First-principles data

Al$_2$OTi$_6$ (P$\bar{3}$m1); PBEsol (remark: doubtful: the cell is unstable against strain in DFT); elastic modulus C$_{11}$ 155.2 GPa; elastic modulus C$_{12}$ 181.1 GPa; elastic modulus C$_{13}$ 73.02 GPa; elastic modulus C$_{33}$ 278.4 GPa; elastic modulus C$_{44}$ 51.01 GPa
AuRu$_2$Ti$_3$ (P4/mmm); r2SCAN; cell volume per atom 15 Å³ per atom
NiY$_2$Zn (P4/mmm); r2SCAN; ρλ along the c-axis 16.57 10⁻¹⁶ Ω m²
Au3InSnBi (R3); r2SCAN (remark: without LO-TO splitting); highest-frequency Γ mode without LO–TO splitting 147 cm-1
Cs3SO4Cl (P-43m); HSE06+BSE; E$_b$ (lowest direct exciton) 1.299 eV; index of refraction at 589 nm (excitons included) 1.630
Cu$_3$Ni (Pm$\bar{3}$m), lattice parameters set to Cu$_3$Al values; rMS-RPBEl; total magnetic moment per atom 0.0 μB per atom
GaH$_{12}$NSi$_3$ (R3m); vdW-DF2; lowest ω$_{opt}$(Γ) (< 0 if imaginary) -109.5 cm-1
OSiZr$_3$ (Cmcm); MACE-MPA-0 (machine-learned potential); cell volume per atom 17 Å³ per atom